{"compound": "Hf₅TaC₄", "space_group": "C2/m", "system": "dilute Sb dopant", "method": "r²SCAN", "E_sol(Sb_C) [eV]": 3.40, "enthalpy of solution of Sb substituting for C at the solubility limit [eV]": 4.86, "ΔV per Sb-for-C substitution [Å3]": 23.9}
{"compound": "Zr₅C₄", "space_group": "R3̄m", "system": "dilute Sb dopant", "method": "PBEsol", "E_sol(Sb_C) [eV]": 1.95, "enthalpy of solution of Sb substituting for C at the solubility limit [eV]": 3.78, "ΔV per Sb-for-C substitution [Å3]": 16.7}